Calculated properties

Task: estimate the OFR2 result for intermetallic Nb3Fe [P4/mmm].
Answer: electronic DOS in a window of about ±0.4 eV centered on the Fermi energy 0.841 states/eV per atom and DOS spin polarization near E_F 15.71 %

Task: estimate the r²SCAN+rVV10 result for the (110) facet of intermetallic YScRuAg [P4mm] (9.3 Å thick layer).
Answer: theoretical energy band gap 0.00 eV

Task: estimate the PBEsol+D3 result for As substituting for Se in ordered HgS0.5Se0.5 [I-42d] (1-in-10 replacement).
Answer: theoretical occupied-unoccupied gap 0.000 eV

Task: estimate the r²SCAN+D3(BJ) result for Bi substituting for Se (site 5 of 5) in TiPt3S3Se5 [Cm] (1-in-10 replacement).
Answer: energy of substitution 0.84 eV

Q: What does HSE06 give for Be2Zn2CdSSe4 [Imm2]?
A: The volumetric mass density is 4.840 g/cm³, the ⟨d_NN⟩ is 2.291 Å, the a-axis length is 3.876 Å, the b lattice parameter is 19.66 Å, the c lattice constant is 5.485 Å and the average distance from Cd to its 4 nearest neighbors is 2.565 Å.

Task: estimate the HSE06 result for the (101) surface of Nb5WMo4 [P4/mmm] (6.3 Å film) (remark: doubtful).
Answer: electronic DOS in a window of about ±0.2 eV centered on the Fermi energy 0.661 states/eV per atom

Task: estimate the PBEsol result for the palladium nickel telluride Pd2NiTe6 [P-31m].
Answer: electronic DOS in a window of about ±0.4 eV centered on the Fermi energy 0.479 states/eV per atom

Task: estimate the PBEsol result for the barium molybdenum oxide BaMo2O6 [P-31m].
Answer: average volume per atom 15.0 A^3/atom

Q: What does rev-vdW-DF2 give for the (110) facet of intermetallic TaW2Mo [F-43m] (11.2 Å thick layer)?
A: The theoretical energy band gap is 0.00 eV.

Task: estimate the HSE06 result for the (100) facet of intermetallic WPt4Cu3 [I4/mmm] (3.9 Å thick layer).
Answer: WF 5.14 eV

Task: estimate the PBEsol+SOC result for EuHgPb [P63mc].
Answer: magnetic moment per atom 2.32 μ_B/atom

Task: estimate the LDA result for Al substituting for Si in platinum silicide PtSi2 [Pnnm] (1-in-16 replacement).
Answer: electronic DOS in a window of about ±0.4 eV centered on the Fermi energy 0.347 states/eV per atom

Task: estimate the r²SCAN result for Sc6As2S [C2/m].
Answer: smallest interatomic separation 2.501 Å

Task: estimate the LDA result for the (11-20) facet of Sr3SSe2 [P-3m1] (6.5 Å thick layer).
Answer: theoretical energy band gap 1.05 eV

Task: estimate the HLE17 result for a 2D form of ZrSn2S2Se4 [Cm] (number of layers: 1) (remark: doubtful).
Answer: electron affinity χ 6.86 eV

Task: estimate the HSE06 result for Mg2PbSiP4 [I-4].
Answer: Debye temperature from elastic constants 344.3 K